First-principles data

DFT (r2SCAN) run on tetragonal Hf2NbGe (space group P4/mmm) finished: Im ε_inter at ħω = 0.5 eV = 45, Im ε_inter at ħω = 0.75 eV = 42, Im ε_inter at ħω = 1 eV = 34, Im ε_inter at ħω = 1.25 eV = 29, Im ε_inter at ħω = 1.5 eV = 28, Im ε_inter at ħω = 2 eV = 20
hybrid DFT (HSE06) run on hexagonal AgCuO2 (space group P63/mmc) finished: calculated energy gap = 1.12 eV